DFT results

Task: estimate the r2SCAN result for Sc3B4C (space group C2/m).
Answer: magnetic moment 0.00 μ_B/atom

Q: What does r2SCAN give for SrW3 (space group P-3m1) (remark: the magnetic order is undecided)?
A: The magnetic moment is 0.00 μ_B/atom.